WC run on Cr3V2 (space group No. 139) finished: DOS near E_F (about ±0.4 eV) = 0.778 states/eV per atom
HSE06 run on Zn3Pd2NiSc6 (space group No. 65) finished: DOS near E_F (about ±0.4 eV) = 0.506 states/eV per atom, excess enthalpy over a mechanical mixture of P4/mmm Sc2NiZn and P4/mmm Sc2PdZn = 6.219 meV/atom
r2SCAN+rVV10 run on Cr7V (space group No. 200) finished: DOS near E_F (about ±0.4 eV) = 0.779 states/eV per atom, ΔH_mix from the Pm-3n end members Cr and V = 9.229 meV/atom
LDA run on Zr4C3P (space group Pm-3m) finished: DOS near E_F (about ±0.4 eV) = 0.242 states/eV per atom, VRH shear modulus G = 146.8 GPa, Hill-averaged Young's modulus = 358.3 GPa, highest Γ-point phonon frequency of the simulation cell = 515.4 cm⁻¹, excess enthalpy over a mechanical mixture of Fm-3m ZrC and Fm-3m ZrP = 203.3 meV/atom, isotropic Poisson ratio (VRH) = 0.220
r2SCAN+rVV10 run on Ta2MoCu6Al3 (space group Cmmm) finished: DOS near E_F (about ±0.4 eV) = 0.387 states/eV per atom, excess enthalpy over a mechanical mixture of P4/mmm TaCu2Al and P4/mmm MoCu2Al = -21.29 meV/atom
PBEsol run on HgCu2GeTeS2Se (space group No. 8) finished: DOS near E_F (about ±0.4 eV) = 0.136 states/eV per atom, highest Γ-point phonon frequency of the simulation cell = 317.9 cm⁻¹, excess enthalpy over a mechanical mixture of Cm Cu2HgGeS3Se and Cm Cu2HgGeTe3Se = 24.42 meV/atom
HSE06 run on VHfCo2 (space group No. 123) finished: DOS near E_F (about ±0.4 eV) = 0.351 states/eV per atom, electron spin polarization in an energy window around E_F = 31.98 %, highest Γ-point phonon frequency of the simulation cell = 247.7 cm⁻¹, maximum atom-resolved spin moment = 1.572 μ_B, excess enthalpy over a mechanical mixture of Pm-3m CoV and Pm-3m CoHf = 41.52 meV/atom
mBEEF run on In3Al3Fe4Mn2 (space group No. 139) finished: DOS near E_F (about ±0.4 eV) = 0.555 states/eV per atom, electron spin polarization in an energy window around E_F = -46.22 %, maximum atom-resolved spin moment = 3.442 μ_B
PBEsol run on Zn6TiZrY4 (space group No. 12) (remark: doubtful: two programs disagree under PBEsol) finished: DOS near E_F (about ±0.4 eV) = 0.898 states/eV per atom, maximum atom-resolved spin moment = 1.071 μ_B
SCAN+rVV10 run on NiV4 (space group No. 69) finished: DOS near E_F (about ±0.4 eV) = 1.245 states/eV per atom
HSE06 run on WTiZrSnS8 (space group P-1) finished: DOS near E_F (about ±0.4 eV) = 0.242 states/eV per atom
r2SCAN+D3(BJ) run on Pt3Te4Se2 (space group No. 146) finished: DOS near E_F (about ±0.4 eV) = 0.333 states/eV per atom, highest Γ-point phonon frequency of the simulation cell = 186.6 cm⁻¹, excess enthalpy over a mechanical mixture of P-3m1 PtSe2 and P-3m1 PtTe2 = 15.20 meV/atom